Simulation summary

| crystal | system | theory | remark | result |
|---|---|---|---|---|
| Mo_4 cluster on the clean RuO<sub>2</sub>(110) surface | lowest heaped or upright form | DFT (PBEsol) | the slab's magnetism may be an artefact | shortest Mo-Mo distance within the cluster 2.31 Å; shortest distance to a surface O atom 1.91 Å; net Bader charge on the cluster 3.05 e; net Hirshfeld spin moment on the cluster 0.0 μB; adhesion energy against the free cluster frozen in this shape (positive if bound) 14.70 eV |
| a 6-atom Mo cluster on Al(111) | lowest flat-lying form | r2SCAN+rVV10 | - | shortest Mo-Mo distance within the cluster 2.28 Å; shortest distance to a surface Al atom 2.55 Å; net Hirshfeld spin moment on the cluster 1.9 μB; adhesion energy against the free cluster frozen in this shape (positive if bound) 12.13 eV |
| 4-atom molybdenum cluster supported on monolayer HfS<sub>2</sub> in the 1T phase | lowest flat-lying form | r2SCAN+rVV10 | the flat form isn't level | shortest Mo-Mo distance within the cluster 2.28 Å; shortest distance to a surface S atom 2.32 Å; net Bader charge on the cluster 1.74 e; net Hirshfeld spin moment on the cluster 0.0 μB; adhesion energy against the free cluster frozen in this shape (positive if bound) 7.37 eV |
| 6-atom molybdenum cluster supported on monolayer SnS<sub>2</sub> in the 1T phase | lowest flat-lying form | r2SCAN+rVV10 | the flat form isn't level | shortest Mo-Mo distance within the cluster 2.18 Å; shortest distance to a surface S atom 2.29 Å; net Bader charge on the cluster 3.60 e; net Hirshfeld spin moment on the cluster 1.3 μB; adhesion energy against the free cluster frozen in this shape (positive if bound) 10.20 eV |
| 5-atom Mo nucleus on a Rh(111) substrate | lowest heaped or upright form | DFT (PBEsol) | - | shortest Mo-Mo distance within the cluster 2.30 Å; shortest distance to a surface Rh atom 2.44 Å; net Bader charge on the cluster 1.79 e; net Hirshfeld spin moment on the cluster 0.0 μB; adhesion energy against the free cluster frozen in this shape (positive if bound) 14.88 eV |
| 2-atom Mo nucleus on a Ti(0001) substrate | lowest flat-lying form | DFT (PBEsol) | includes a change of the slab's own moment; the program warned about an electronic state; the slab's magnetism may be an artefact | shortest Mo-Mo distance within the cluster 2.26 Å; shortest distance to a surface Ti atom 2.38 Å; net Hirshfeld spin moment on the cluster 0.0 μB; adhesion energy against the free cluster frozen in this shape (positive if bound) 8.17 eV |
| a 6-atom Mo cluster on Ir(111) | lowest flat-lying form | r2SCAN+rVV10 | - | shortest Mo-Mo distance within the cluster 2.57 Å; shortest distance to a surface Ir atom 2.49 Å; net Bader charge on the cluster 2.78 e; net Hirshfeld spin moment on the cluster 0.0 μB; adhesion energy against the free cluster frozen in this shape (positive if bound) 21.64 eV |
| Mo_6 cluster supported on a MoS<sub>2</sub> monolayer | lowest heaped or upright form | r2SCAN+rVV10 | - | shortest Mo-Mo distance within the cluster 2.37 Å; shortest distance to a surface S atom 2.28 Å; net Bader charge on the cluster 1.74 e; net Hirshfeld spin moment on the cluster 1.5 μB; adhesion energy against the free cluster frozen in this shape (positive if bound) 6.77 eV |